crystal  space group  case  method  remark  result
Nb2O3 (diniobium trioxide)  C2/c, #15  (201) facet  DFT (r2SCAN)  -  WF 4.50 eV
Pr2Er3Se6  C2/m, #12  -  r²SCAN+rVV10  4f moments left out  magnetization M 0.00 Bohr magnetons per atom
Y3CuSiS7  P63, #173  element: S, site: S3  the Bethe-Salpeter equation for an X-ray absorption spectrum (on r²SCAN's bands)  at one of S's 3 sites  σ_abs at the first S K-edge XAS peak (BSE) 0.22 Mb
Nb2O5 (diniobium pentoxide)  Cmmm, #65  (100) facet  DFT (r2SCAN)  -  E_surf 0.68 J/m²
SrLaMnNbO6  Pc, #7  -  r²SCAN, with HSE06's ε∞  -  wavenumber of the highest vibrational mode at the Brillouin zone center with TO–LO splitting 724 1/cm; birefringence in the static limit 0.22
O3-NaScO2  -  -  DFT (r2SCAN)  -  κL along a at room temperature (BTE, r2SCAN) 15.42 W m-1 K-1; κL along b at room temperature (r2SCAN, phonon BTE) 15.42 W m-1 K-1; κph ∥ c (300 K, BTE, r2SCAN) 6.94 W m-1 K-1; phonon mean free path at which the normalized cumulative κL reaches 0.5 (BTE with r2SCAN, T = 300 K) 15.8 nm; Tr(κL)/3 of the isotopically pure material at room temperature (BTE, r2SCAN functional) 12.59 W m-1 K-1; τ_4ph⁻¹/τ_tot⁻¹ for heat-carrying modes (r2SCAN-BTE, T = 300 K) 9.0 %
BaSnS3  Pnma, #62  -  HSE06+D3  -  magnetization M 0.00 Bohr magnetons per atom
AgCu2AsS4  Pmn21, #31  -  hybrid DFT (HSE06)  -  volume 19.8 Å3/atom